| Formula | Method | Remark | Energy barrier for migration along [1-10] of the pair formed by Si on a Rh site and a Rh vacancy [eV] | Energy barrier for migration along [22-1] of the pair formed by Si on a Rh site and a Rh vacancy [eV] | Si interstitial/interstitialcy migration energy, [1-10] direction [eV] | Si interstitial/interstitialcy migration energy, [22-1] direction [eV] |
|---|---|---|---|---|---|---|
| Si transport along the Σ9 (114) symmetric [1-10]-tilt grain boundary in face-centered cubic Rh | DFT (PBEsol) | the same calculation in r2SCAN missed its lab check | 1.21 | 1.33 | 0.50 | 2.12 |